Simulation summary

Calculations on the intermediate of HCl-mediated Mo-N bond scission in MoO2(OH)-NHMoO2OH (cluster model of the surface oxide on Mo nitride) in water (3 further explicit waters, etchant at 1 mol/L, its parts already together, a path on which the metal first binds the new group; at this point: with the bond whole and a new group other than water on the metal) with B3LYP-D4/C-PCM yield a Mo-N bond distance (bond to the leaving group) of 2.158 angstrom, an interatomic distance between Mo and Cl in the new bond of 2.359 angstrom and a bond angle between the newly attached and departing groups of 156 °. With ωB97X-D3(BJ), we obtain for the product complex of the gas-phase ligand exchange Mo((CH3)3CN)2(N(CH3)2)2 + AlH3 → MoH((CH3)3CN)2(N(CH3)2) + AlH2(N(CH3)2) (spin multiplicity 1) a Mo-N bond length (bond that breaks during the reaction) of 2.24 angstrom, a bond order (Mayer) of the Mo–N bond broken on going from reactants to products of 0.50, an Al-H bond length (bond that breaks during the reaction) of 4.05 angstrom, a bond order (Mayer) of the Al–H bond broken on going from reactants to products of 0.00, a r(Mo–H) for the bond made in the reaction of 1.71 angstrom and a Mo-H MBO (bond formed on reaction) of 0.84. Calculations on the gas-phase ligand exchange Mo(N(CH3)2)4 + AlCl3 → Mo(N(CH3)2)3Cl + Al(N(CH3)2)Cl2 with ωB97X-D3(BJ) yield a reacting Mo-N bond length in reactant 1 of 1.93 angstrom, a MBO of the reacting Mo–N bond in reactant 1 of 0.96, a Mo Hirshfeld charge (first reactant) of 0.64 e, a R_Al–Cl (reacting bond in reactant 2) of 2.07 angstrom, a Mayer bond order (MBO) of the reactive Al–Cl bond in the second reactant of 1.27 and an Al Hirshfeld charge (reactant 2) of 0.54 e.